Computed values

Crystal, Space group, Method, Calculated band gap [eV]
CaY3MgInSe8, Pmn21, HSE, 2.8
Ba2Ge5Si3O18, P-6, r²SCAN, 4.1